First-principles data

Calculations on NaIn3As2S2 (#115) with BEEF-vdW (remark: doubtful: the gap is so narrow that the bands may be inverted) yield a mh* (harmonic average over directions) of 0.109 m0.